Calculated properties

HSE predicts that substitutional Pt on the Al site in cubic InAl3P4 (space group No. 215) (chemically ordered alloy) has a nearest-neighbour Pt–P distance, charge state +1 of 2.34 Å, an off-centre displacement of the Pt atom at charge +1 of 0.06 Å, a nearest-neighbour Pt–P distance, charge state 0 of 2.34 Å, an off-centre displacement of the Pt atom at charge 0 of 0.11 Å, a nearest-neighbour Pt–P distance, charge state -1 of 2.35 Å and an off-centre displacement of the Pt atom at charge -1 of 0.01 Å. r²SCAN gives substitutional Pt on the In site in tetragonal InAlP2 (space group No. 115) a nearest-neighbour Pt–P distance, charge state +2 of 2.34 Å, an off-centre displacement of the Pt atom at charge +2 of 0.01 Å, a nearest-neighbour Pt–P distance, charge state +1 of 2.35 Å, an off-centre displacement of the Pt atom at charge +1 of 0.02 Å, a nearest-neighbour Pt–P distance, charge state 0 of 2.35 Å and an off-centre displacement of the Pt atom at charge 0 of 0.04 Å.